{"compound": "orthorhombic Rb2Ta3S6", "space_group": "No. 36", "method": "HSE06", "theoretical band-gap energy (incl. SOC) [eV]": 0.00}
{"compound": "Sc3InAl", "space_group": "Cmcm", "method": "r²SCAN", "electric field gradient V_zz at In [×10²¹ V/m²]": -10.4, "EFG asymmetry parameter η at the In site": 0.01, "In quadrupolar coupling constant C_Q (absolute value) [MHz]": 194, "highest nuclear quadrupole resonance frequency of indium [MHz]": 32.4, "electric field gradient V_zz at Al [×10²¹ V/m²]": -2.51, "EFG asymmetry parameter η at the Al site": 0.01}
{"compound": "tetragonal AgV2F11", "space_group": "No. 140", "method": "r²SCAN", "number of electrons in occupied 4d states per Ag atom": 9.9, "silver 4d band centre (filled states only, valence band top at zero) [eV]": -0.25, "number of electrons in occupied 3d states per V atom": 2.6, "vanadium 3d band centre (filled states only, valence band top at zero) [eV]": -5.21, "number of electrons in occupied 2p states per F atom": 5.4, "fluorine 2p band centre (filled states only, valence band top at zero) [eV]": -3.59}
{"compound": "tetragonal ScZrRuZn", "space_group": "No. 99", "method": "r²SCAN", "Zr quadrupolar coupling constant C_Q (absolute value) [MHz]": 3.80, "highest nuclear quadrupole resonance frequency of zirconium [MHz]": 1.14, "electric field gradient V_zz at Ru [×10²¹ V/m²]": 1.57, "EFG asymmetry parameter η at the Ru site": 0.00, "Ru quadrupolar coupling constant C_Q (absolute value) [MHz]": 17.4, "highest nuclear quadrupole resonance frequency of ruthenium [MHz]": 5.23}
{"compound": "monoclinic Sr5Rh2Zn5", "space_group": "No. 12", "method": "r²SCAN", "Sr 4d projected DOS at the Fermi level (states/eV per Sr atom)": 0.58, "Rh 4d projected DOS at the Fermi level (states/eV per Rh atom)": 0.38, "Zn 3d projected DOS at the Fermi level (states/eV per Zn atom)": 0.007}
{"compound": "monoclinic SrPb2PtO6", "space_group": "No. 14", "method": "r²SCAN", "E_f [eV per atom]": -1.37}
{"compound": "monoclinic C6H3Li2N3O7", "space_group": "No. 4", "method": "r²SCAN+rVV10", "number of electrons in occupied 1s states per H atom": 0.6, "hydrogen 1s band centre (filled states only, valence band top at zero) [eV]": -6.62}
{"compound": "monoclinic Ba6Te5Se", "space_group": "No. 12", "method": "r²SCAN+rVV10", "bulk modulus K [GPa]": 34}
{"compound": "tetragonal Y2CoPt3Ga4", "space_group": "No. 115", "method": "r²SCAN", "Y 4d projected DOS at the Fermi level (states/eV per Y atom)": 0.75, "Co 3d projected DOS at the Fermi level (states/eV per Co atom)": 0.83, "Pt 5d projected DOS at the Fermi level (states/eV per Pt atom)": 0.28, "Ga 4s projected DOS at the Fermi level (states/eV per Ga atom)": 0.048, "Ga 4p projected DOS at the Fermi level (states/eV per Ga atom)": 0.50}
{"compound": "orthorhombic Hf2AgN", "space_group": "No. 63", "method": "r²SCAN", "bulk modulus K [GPa]": 160}
{"compound": "inverse Heusler Fe2CoAl", "method": "r²SCAN", "mean Fe Bader volume [Å3]": 12.8, "mean Co Bader volume [Å3]": 14.9, "mean Al Bader volume [Å3]": 6.1}
{"compound": "Ni3Co3Te2O16", "space_group": "Cm", "method": "r²SCAN+U", "density of states at the Fermi level [per eV per atom]": 0.22}